We ran LAK on r2SCAN geometries on a Zn atom (neighbours O at 1.92, 1.99 and 2.06 Å; H at 1.66 Å; nearest metal Zn at 3.21 Å; 1.66 Å from the defect) at an O vacancy holding one H (charge -1; as H on metal; the missing O was bonded to 1 In, 1 Ga and 2 Zn; nearest metals Zn at 1.9 Å, Ga at 1.9 Å, In at 2.3 Å, Zn at 2.4 Å and Ga at 3.5 Å) in a-InGaZnO$_{4}$ at a low density of 5.53 g/cm³ (remark: such values missed their lab check; a learned potential made the glass; it may ionize in a larger cell; metals trap two of the electrons, and in HSE06 such forms are almost never as stable as charge +1) and found that its C_Q(⁶⁷Zn) is -14.0 MHz and its asymmetry parameter η of the electric field gradient tensor is 0.47.